crystal; space group; case; functional; remark; result
Σ49 (853)[-111] symmetric tilt grain boundary in fcc Ir; -; -; r²SCAN + Landauer transport; "this method missed its lab check; may not be converged"; "Sharvin-corrected specific resistance 0.690 fΩ m²; 1 − T̄ (T̄ = mean electron transmission probability) 58.0 %; specific Landauer conductance (per unit area) 0.8401 ×10¹⁵ S/m²"
Si(001)-(2×1) surface terminated with chlorine except at the reaction site; -; band of the antisymmetric As-Cl stretch of Cl bonded to As (one mode per cell) at the reacting site after the step AsCl3(g) → AsCl2* + Cl* (at the two atoms of one dimer (bare Si and bare Si)), computational cell 2.4 nm² in area; rev-vdW-DF2; the product may have lower forms; avg. bond length (stretching bonds) 2.203 Å
low-density non-crystalline InGaZnO₄ (mass density 4.75 g/cm³); -; "Ga atom (neighbours O at 1.82, 1.88 and 1.91 Å; H at 1.55 Å; nearest metal Zn at 2.96 Å; 1.55 Å from the defect) at an O vacancy holding one H (charge -1; as H on metal; the missing O was bonded to 2 In and 1 Ga; nearest metals Ga at 1.7 Å, In at 2.6 Å, Ga at 3.2 Å, Zn at 3.3 Å and In at 3.5 Å)"; DFT (r2SCAN); "not checked against measurements; a learned potential made the glass; it may ionize in a larger cell; metals trap two of the electrons, and in HSE06 such forms are almost never as stable as charge +1; without the cell's charged background, about 0.2 eV higher per unit of positive charge; with the core hole its sign may differ"; "initial-state contribution to the Ga 1s binding energy shift from the average over Ga atoms in the defect-free film 0.05 eV; defect-induced initial-state shift in the Ga 1s binding energy of the same atom 0.05 eV"
F at the Σ17 (530)[001] symmetric tilt boundary in bcc Mo; -; energetically preferred site, 0.87 nm² of boundary area per solute atom; DFT (r2SCAN); -; "nearest Mo neighbor distance of the F solute 2.10 Å; Bader charge of the fluorine solute -0.82 e; volume of the Voronoi polyhedron around the F solute 12.6 Å³"
vapor-phase elimination of atomic Br from SiHClBr₂ to give SiHClBr; -; -; B2GP-PLYP-D3(BJ)//ωB97X-D3(BJ); not checked against measurements; bond dissociation energy (BDE) at 0 K 3.87 eV
perovskite SrTiO3 with 1 Zr for Ti in 4 formula units; -; (111) film at -2% biaxial strain, space group P1, pseudocubic axes a ≤ b ≤ c, single domain at 0 K and fixed strain; DFT (LDA); "the same calculation in r2SCAN+rVV10 missed its lab check; for one orientation of the dopants; the cell is polar, so this may be a frozen ferroelectric's response; omits the quantum motion that keeps real SrTiO3 non-polar"; "directionally averaged static relative permittivity εr 163; out-of-plane static dielectric constant 199; static relative permittivity along the a axis 243; static relative permittivity along the b axis 172; c-axis static dielectric constant 75.5"
complex of CoH(CO)₃ with AlH₂(CH₂CHCH₂) formed when Co(CH₂CHCH₂)(CO)₃ and AlH₃ exchange ligands in the gas phase; -; singlet spin state; ωB97X-D3(BJ); -; "Co–C distance (bond broken in the reaction) 3.83 Å; Mayer bond order of the Co–C bond broken in the reaction 0.00; Al–H distance (bond broken in the reaction) 1.82 Å; Mayer bond order of the Al–H bond broken in the reaction 0.30; r_Co–H (bond formed during the reaction) 1.54 Å; Mayer bond order of the Co–H bond formed in the reaction 0.56"
fully strained In₀.₅Ga₀.₅P on (001) GaAs; -; "In atom (bonded to 4 P at 2.52 Å; 7.7 Å into the In0.5Ga0.5P from the interface) in a stack"; HSE06 ΔSCF; "atoms' shifts narrowly missed their lab check; one small model of the interface; the alloy is an ordered stand-in"; In 3d BE shift (reference: mean peak position inside the In₀.₅Ga₀.₅P) -0.01 eV
CCC(C)CCHC(C)O(ads) on Ru(10-11); -; -; rev-vdW-DF2; -; "shortest C–Ru bond length between adsorbate and surface 1.95 Å; maximum C–C bond distance in the adsorbate 1.50 Å; d(C–O) in the adsorbate 1.22 Å"
clean (111) surface of bixbyite In₂O₃; -; reaction In* + 3 HCl(g) + NH3(g) → In vacancy holding 3 H + InCl3(NH3)(g) at a top In atom (originally bonded to 5 O), periodic surface cell, 1.78 nm² in area; HSE06-D3(BJ)//r²SCAN+rVV10; "not checked against measurements; the last uptake includes an O atom's return to its site"; overall reaction energy per atom removed -2.74 eV
monoclinic ZrO₂; No. 14; Si(Zr) center, spin magnetic moments of 0 and 1 μB in charge states 0 and -1, respectively, metastable in charge state 0; HISS; "the host also self-traps holes; such values missed their lab check"; emission FWHM at 0 K for hole capture in charge state -1 0.42 eV
gas-phase reaction CH3C(CH3)2CH3 → CH3C(CH3)CH3 + CH3; -; -; optB88-vdW//PBE0-D3(BJ); -; reaction enthalpy at 298 K 342.0 kJ/mol
intermetallic Al₃Zr; No. 139; vacancy-mediated Al self-diffusion jump, initial site Al 4c, final site Al 4e, hop distance 2.95 Å, jump vector [0, -0.5, -0.13] in crystal coordinates, Strukturbericht D0_23; RPBE + a wind-force scattering model; "the same calculation in r2SCAN missed its lab check; the scattering model may not suit this case; its sign is often wrong in transition metals"; electromigration wind-force coefficient K, Z*_wind × ρ, with j parallel to the jump vector (negative = force in the direction of electron flow) -71 μΩ cm
a free-standing (010) film of 6 cation layers cut from polar orthorhombic (Pca21) Hf0.5Zr0.5O2; -; polar axis c, Hf and Zr in alternate planes, with 1 H2O taken up on each face per 27 Å² cell; one-shot HSE06 on r²SCAN+rVV10 orbitals and geometries; "not checked against measurements; sensitive to the arrangement of H; the k-mesh can miss a band edge"; "mean IE of the two faces 7.59 eV; electron affinity χ (two-surface average) 1.85 eV; calculated band gap Eg (counting any surface states) 5.74 eV"
aluminum nitride AlN; -; Hᵢ–Nᵢ, charge 0, atom: Al with 5 N at 1.87 to 2.10 Å, 1.9 Å from the defect; DFT (r2SCAN); -; "ground-state Bader charge of Al 2.42 e; Al Bader charge variation ΔQ with respect to the perfect lattice 0.02 e"
wurtzite-structure AlN containing 16.7 at.% magnesium and 8.33 at.% tantalum relative to total cations; -; (0001) layer biaxially strained by -3%, one Al₃₆Mg₈Ta₄N₄₈ quasirandom cell, no configurational averaging; DFT (LDA); not checked against measurements; "static dielectric constant perpendicular to c at fixed strain 8.57; κ33 (static, fixed strain) 10.03"